Within LDA, a sheet of TaWMoSe6 in Cm (1 layer) is found to have a density of states within about 0.2 eV of the Fermi energy of 0.486 states/eV per atom.
Within LMBJ, ordered Ba0.5Sr0.5Sn0.5Ge0.5N2 in I-4, tetragonal is found to have a harmonic mean of the directional hole effective masses of 1.269 m_e.
Within vdW-DF, the Va_{Si}^× defect (site 2 of 4) in ordered Sn0.0625Si0.4375Ge0.5 in P-42m, tetragonal (pure-element reservoirs, 32-atom supercell) (remark: doubtful: it includes the strain energy of another functional's geometry) is found to have an energy of formation of 2.37 eV.
Within PBEsol+DMFT, the Va_{Pd}^× defect in MnPt4PdAs in P4/mmm, tetragonal (28-atom supercell) is found to have a largest long-lived d-shell local moment in the paramagnetic state of 4.153 μ_B and a largest unscreened (instantaneous) d-shell local moment of 4.231 μ_B.
Co3PdNi2(11-20) in P-6m2, hexagonal (6.3 Å thick film) was studied in r²SCAN, where its work function equals 4.45 eV.
LaTeSe2O in P4/nmm, tetragonal was studied in SevenNet-0 (machine-learned potential), where its lowest zone-center optical phonon frequency (negative if imaginary) equals -77.22 cm^-1.
Within r²SCAN, Cu4Al7NiO16 in P2/m, monoclinic (long dopant–dopant distance) (remark: doubtful) is found to have a density of states within about 0.4 eV of the Fermi energy of 0.295 states/eV per atom, an electron spin polarization in an energy window around EF of -93.79 %, a net magnetic moment of the simulation cell (spin only) of 6 μ_B and a maximum local spin moment of 0.661 μ_B.
Within vdW-DF-cx, NbCoP(010) in Pnma, orthorhombic (3.6 Å thick film) is found to have a density of states within about 0.2 eV of the Fermi energy of 0.811 states/eV per atom.
The Va_{Co}^× defect in CoZnSb in F-43m, cubic (pure-element reservoirs, 24-atom supercell) was studied in MS-PBEl (remark: doubtful: it includes the strain energy of another functional's geometry), where its energy of formation equals 0.11 eV.
Pd2AgAuZn in Cmcm, orthorhombic was studied in r²SCAN, where its density ρ equals 12.51 g/cm3, its mean nearest-neighbour distance equals 2.688 Å, its a-axis length equals 4.157 Å, its lattice parameter b equals 17.96 Å, its cell parameter along the c axis equals 4.148 Å and its average distance d_avg from Au to the 12 nearest atoms equals 2.887 Å.
Pb substituting for Pt in PtN2 in Pa-3 (1 in 16) was studied in r²SCAN, where its a-axis length equals 4.854 Å, its average bond length at the dopant site (6 nearest neighbors) equals 2.221 Å and its relative change in volume per atom equals 2.103 %.
The Va_{Mg}^× defect (site 2 of 2) in Mg2FeRh4Ge in P4/mmm, tetragonal (32-atom supercell) was studied in PBEsol+DMFT, where its largest long-lived d-shell local moment in the paramagnetic state equals 3.025 μ_B and its largest unscreened (instantaneous) d-shell local moment equals 3.147 μ_B.
Co2AgSb4 in C2/m was studied in MACE-MPA-0 (machine-learned potential), where its cell volume per atom equals 20.6 Å^3/atom.
A slab cut parallel to the (110) plane of CoPtCuAl5 (approximately 8 Å thick, with In on the outermost Al sites) was studied in GGA-PBEsol, where its mean nearest-neighbour distance equals 2.549 Å, its z_max − z_min of the atomic positions equals 7.254 Å and its shortest interatomic distance between a substituted site and the remainder of the film equals 2.558 Å.
Within GGA-PBEsol, the Zn_{Ga} defect (next to 4 Sb) in Ga6AsSb5 in C2, monoclinic (site fraction 1/24) is found to have a calculated HOMO-LUMO gap of 0.000 eV.
Within GGA-PBEsol, the Va_{Mn}^× defect (site 1 of 2) in Mn4GeS8 in R-3m, rhombohedral (26-atom supercell) is found to have a density of states within about 0.4 eV of the Fermi energy of 0.377 states/eV per atom, an electron spin polarization in an energy window around EF of -42.26 %, a net magnetic moment of the simulation cell (spin only) of 18.61 μ_B and a maximum local spin moment of 2.949 μ_B.
Within TM, YFePdSi2 in I-4m2 is found to have a density of states within about 0.2 eV of the Fermi energy of 0.486 states/eV per atom.
Within HSE12s, YPt2Cu2(100) in I4/mmm, tetragonal (5.6 Å thick film) (remark: doubtful) is found to have a density of states within about 0.2 eV of the Fermi energy of 0.229 states/eV per atom.
Within GGA-PBEsol, U2N2Te(101) in I4/mmm, tetragonal (11.0 Å thick film) is found to have a magnetic moment of 0.80 μB per atom.
Within GGA-PBEsol, the (001) surface of MnRu3 in Pmmn (9.2 Å film) is found to have a surface energy γ of 3.20 J m⁻².
RuSbAs(110) in P21/c, monoclinic (12.4 Å thick film) was studied in LDA, where its work function equals 4.72 eV.
L12 Ag3In(111) (7.2 Å thick film) was studied in HSE (remark: doubtful), where its work function equals 4.38 eV.
The Va_{S}^× defect (site 4 of 4) in CdHgZnS3 in P1, triclinic (pure-element reservoirs, 24-atom supercell) was studied in PET-OMAD-S+D3(BJ) (machine-learned potential), where its energy of formation equals 2.78 eV.
Within GGA-PBEsol, a neutral W-on-Zn antisite in W2Rh3Zn in P4/mmm (24-atom cell) is found to have a density of states within about 0.4 eV of the Fermi energy of 0.504 states/eV per atom.